Computed values

K2Zn(SeO4)2·6H2O (P21/c) by r2SCAN meta-GGA → ΔE(VB1–VB2) 0.00 eV
Cu2PdF8 (C2/m) by r2SCAN+rVV10 → electron effective mass m* 5.40 mₑ
NaLi2ICl6 (P1) by r2SCAN+rVV10 → m_e* (DOS) 3.4 mₑ, conduction band effective density of states N_c at room temperature 1.6e+20 cm⁻³, energy separation to the next conduction band 0.11 eV, effective mass of holes 3.7 mₑ, m_dh* 4.8 mₑ, effective valence band density of states (300 K) 2.6e+20 cm⁻³
RbCu2NiCl8 (P-3) by r2SCAN+U+rVV10 → saturation magnetisation μ_0M_s 0.043 T, spin polarization ratio at the Fermi level -100 %
Mg30CoNbO32 (P4/mmm) by r2SCAN+U → average Bader charge of Mg 1.74 e, average Bader charge of Co 0.69 e, average Bader charge of Nb 1.92 e, average Bader charge of O -1.72 e
SnMoO4 (I41md) by HSE06 hybrid DFT → calculated energy band gap 0.51 eV
lanthanum dioxide carbonate (La2O2(CO3)) (Ama2) by r2SCAN meta-GGA → d_NN(C–O) 1.28 Å, d_NN(La–O) 2.42 Å
La3Ru2Zn4 (C2/m) by r2SCAN meta-GGA (remark: metallic, and in good metals electrons carry most of the heat) → Pugh ratio (K/G) 3.37, longitudinal sound velocity v_L 3.52 km/s, transverse acoustic velocity 1.62 km/s, v_m 1.83 km/s, Debye temperature θ_D 194 K, minimal lattice thermal conductivity (k_min) 0.48 W/m-K